compound & space group & case & method & result \\
\hline
BiVO4 & C2 & (100) surface, 12.6 Å film & r2SCAN meta-GGA & mean distance to the closest neighbouring atom 1.771 Å; slab thickness between the outermost nuclei 11.94 Å; separation of the closest pair of atoms 1.614 Å \\
HfCo$_{4}$Ag & F-43m & Cu at the Ag position ($\mathrm{Cu_{Ag}}$), substituted fraction x = 1/4 & r2SCAN+rVV10 & energy of substitution -0.15 eV \\